First-principles data

* WO2Cl2 on clean Cu(111), coverage 1.14 × 10¹⁴ cm⁻², molecular state: r2SCAN+rVV10 (remark: at best metastable, as a reacted form is lower in r2SCAN+rVV10) min. d(O–Cu), adsorbate O to surface Cu 2.08 Å, maximum adsorption-induced W–O bond length change 0.038 Å, maximum adsorption-induced W–Cl bond length change 0.004 Å